First-principles data

Within r²SCAN, Sr2RhPtAl4 [Amm2, orthorhombic] is found to have an elastic tensor component C44 of 25.2 GPa, an elastic tensor component C55 of 29.6 GPa and an elastic tensor component C66 of 64.6 GPa.

Zn2Br3Cl [Pmm2] was studied in r2SCAN+rVV10, where its elastic tensor component C44 equals 10.5 GPa, its elastic tensor component C55 equals 9.8 GPa and its elastic tensor component C66 equals 3.8 GPa.

Within r²SCAN, Ba8IrAg2Au [P2/m, monoclinic] is found to have an elastic tensor component C11 of 20.0 GPa, an elastic tensor component C12 of 9.8 GPa, an elastic tensor component C13 of 14.0 GPa, an elastic tensor component C22 of 25.9 GPa, an elastic tensor component C23 of 14.6 GPa and an elastic tensor component C33 of 25.5 GPa.

La4GeBiSe2 [P2/m, monoclinic] was studied in r2SCAN+rVV10, where its elastic tensor component C44 equals 51.9 GPa, its elastic tensor component C55 equals 50.3 GPa, its elastic tensor component C66 equals 38.5 GPa, its elastic tensor component C15 equals -21.5 GPa, its elastic tensor component C25 equals 18.6 GPa and its elastic tensor component C35 equals 0.5 GPa.

La3Mg3IrPd2 [P-62m, hexagonal] was studied in r²SCAN, where its elastic tensor component C11 equals 85.0 GPa, its elastic tensor component C12 equals 53.0 GPa, its elastic tensor component C13 equals 58.1 GPa, its elastic tensor component C33 equals 99.5 GPa and its elastic tensor component C44 equals 30.9 GPa.

Within r²SCAN, Ta6NbAl [Pm-3, cubic] is found to have an elastic tensor component C11 of 297 GPa, an elastic tensor component C12 of 139 GPa and an elastic tensor component C44 of 69.3 GPa.

Within r²SCAN, LaAgGa [C2/m] is found to have an elastic tensor component C46 of 4.1 GPa.

defect chalcopyrite HgGa2Se4 [I-4] was studied in r2SCAN+rVV10, where its elastic tensor component C16 equals 0.7 GPa.